Simulation summary

Al3NO3 (No. 166), +2% uniaxial strain along [0001]
functional: GGA-PBEsol
lowest ω_opt(Γ) (< 0 if imaginary): 210.8 cm^-1
relative permittivity εr (electronic contribution, averaged over directions): 3.670